Calculated properties

| compound | case | method | remark | free-surface segregation energy from an interstitial site in bulk CoSi (negative if bound), solute on the CoSi fracture surface [eV] |
|---|---|---|---|---|
| interstitial H at the coincidence interface of B20 CoSi(001) with O-terminated α-quartz SiO2(0001) | A = 1.54 nm² per solute, coincidence lattice of 8:7 surface meshes, azimuthal rotation 0°, SiO<sub>2</sub> strained by 2.9% and 1.8% | r²SCAN | not checked against measurements; an idealized interface, with no sites tried inside the SiO2; the partner has distorted; the host has moments that may be an artifact; the interface was relaxed in a higher electronic state; the conductor would break within itself first; the fracture surfaces are metastable; the bare oxygen-rich face may have a lower form | -1.30 |